ωB97X-D3(BJ) predicts that gaseous CoMe(CO)2⁺ (doublet, cation of: dicarbonyl(methyl)cobalt) (remark: a ground state's spin is unsure) has a stockholder (Hirshfeld) charge on Co of 0.42 e, a total Hirshfeld charge of the methyl group of 0.13 e, an algebraically smallest Hirshfeld charge of an individual carbon monoxide ligand of 0.22 e, a highest sum of the C and O Hirshfeld charges within one carbonyl ligand of 0.23 e, a Hirshfeld atomic spin population of cobalt of 1.25 and a Hirshfeld spin population ρs(CH₃) of -0.22.